DFT results

compound	space group	case	functional	remark	result
Al8SbAs7	F-43m	N on Sb's site, an ordered alloy	r2SCAN	-	nitrogen Bader net charge at a total defect charge of 0 -2.47 e
orthorhombic lead(II) zirconate (PbZrO$_3$)	No. 55	N-for-O substitution, 4f site, 2 × Zr at mean 2.05 Å	r2SCAN	this charge state isn't settled	nitrogen Bader net charge at a total defect charge of +5 0.39 e; nitrogen Bader net charge at a total defect charge of +2 -0.61 e; nitrogen Bader net charge at a total defect charge of -1 -1.66 e